Computed values

compound & space group & case & functional & remark & result \\
\hline
N$_{2}$O* → NO* + N* step on iridium(111) carrying 2.5 preadsorbed N,N'-dimethylacetamidinate (Me-amd) ligands per nm² & - & 1.61 nm² cell, Me-amd: N,N'-dimethylacetamidinate & harmonic transition-state theory on RPBE//rev-vdW-DF2 & the barrier may be too high, as the path starts above the reactants' lowest state & log10(k$_{1}$/s⁻¹), forward step, T = 200 °C 5.6; log10(k$_{1}$/s⁻¹), forward step, T = 300 °C 6.8; log10(k$_{1}$/s⁻¹), forward step, T = 400 °C 7.7; log10 of the reverse reaction rate per site in s⁻¹ at unit coverages and 300 °C -4.3; log10 of the reactive sticking coefficient at 300 °C, neglecting site blocking by the layer -9.4 \\
Cl$_{2}$ adsorbed at the bare (0001) face of β-Si$_{3}$N$_{4}$ & - & coverage 0.67 per nm², intact & rev-vdW-DF2//r2SCAN+rVV10 & not checked against measurements; the surface is metastable, as it has a lower form; at best metastable, as a reacted form is lower in r2SCAN+rVV10 & E$_{slab}$+ads − E$_{slab}$ − E$_{ads}$,free -1.19 eV \\
α-cristobalite SiO2(101) with 4.9 single silanols per nm² & - & gain peak (mostly the bend of OH bonded to Hf and Si) in the infrared difference spectrum (after less before, reacting groups only, field normal to the surface, 20 cm-1 line width) of the step In-O-H* + HfCl4 → In-O-HfCl3* + HCl (earlier: InMe3 binds at O-H and loses Me as CH4, then H2O replaces the grafted group's Me with OH, releasing CH4 (twice)), 1.6 nm² cell & r2SCAN+rVV10 & not checked against measurements; the product may have lower forms & per-cell gain in infrared absorption intensity, given as that of one equally tall line 160 km/mol \\
amorphous Al2SiO5 & - & reaction Si-O + HCl → Si-Cl + H-O of one molecule with one Si-O bond, at one 1.63 Å bond picked as typical, with the attacked Si bonded to 4 O, and the leaving O to 2 Si at an angle of 137° to the bond & PBE0-D3(BJ) on r2SCAN+rVV10 geometries & not checked against measurements; a learned potential made the glass; other bonds change too; the search is unsure in glasses with a metal; includes a lasting rearrangement of the glass & pre-reactive complex energy relative to the separated reactants (free molecule and empty glass) 0.29 eV \\
gaseous P(SiMe3)Cl2 & - & name: dichloro(trimethylsilyl)phosphine & G0W0@ωB97X-D3(BJ)//ωB97X-D3(BJ) & - & vertical ionization energy from occupied level 1 (counted from the HOMO, degenerate levels as one) 8.9 eV; vertical ionization energy from occupied level 2 (counted from the HOMO, degenerate levels as one) 11.1 eV; vertical ionization energy from occupied level 3 (counted from the HOMO, degenerate levels as one) 11.4 eV; vertical ionization energy from occupied level 4 (counted from the HOMO, degenerate levels as one) 11.6 eV; vertical ionization energy from occupied level 5 (counted from the HOMO, degenerate levels as one) 11.9 eV; vertical ionization energy from occupied level 6 (counted from the HOMO, degenerate levels as one) 12.8 eV \\
vanadium nitride (VN) & #225 & in shear on (111) along [11-2], other stresses relaxed & r²SCAN & in r2SCAN the structure is unstable, or nearly so, even before it's strained & d(V–N) of the most stretched bond at shear strain γ = 17.5% 2.133 Å; d(V–N) of the most stretched bond at shear strain γ = 21% 2.156 Å; d(V–N) of the most stretched bond at shear strain γ = 24.5% 2.182 Å; d(V–N) of the most stretched bond at shear strain γ = 28% 2.211 Å; d(V–N) of the most stretched bond at shear strain γ = 31.5% 2.243 Å; d(V–N) of the most stretched bond at shear strain γ = 35% 2.277 Å \\
monoclinic zirconia & - & $\mathrm{Sr_{Zr}}$–$\mathrm{C_{O}}$ pair, charge +1, spin 1/2, on the O site with 3 Zr at a mean 2.09 Å, about C1 symmetry, nucleus: Zr with 6 O at 2.00 to 2.30 Å and 1 C at 2.43 Å, 2.43 Å from the atom with the most spin & HSE06 & this charge is never the stable one; the isotropic part is numerically unsure by about 3 MHz; the isotropic part lacks core polarization & a$_{iso}$(⁹¹Zr) -26.1 MHz \\
an adlayer of HCOO on Rh(100) & - & 1.16 nm² cell & rev-vdW-DF2 & - & adlayer formation energy per adsorbate at 8.6 nm⁻², from H$_{2}$O(g), CH$_{4}$(g) and H$_{2}$(g) 1.55 eV; adlayer formation energy per adsorbate at 10.3 nm⁻², from H$_{2}$O(g), CH$_{4}$(g) and H$_{2}$(g) 1.98 eV \\